Computed values

With HSE06 hybrid DFT, we obtain for a thin (110)-oriented layer of As4CuPdSr2 (thickness ≈ 8 Å, indices referred to the ordered cell, Ni substituted for the outermost Pd) an electron work function of 3.75 eV.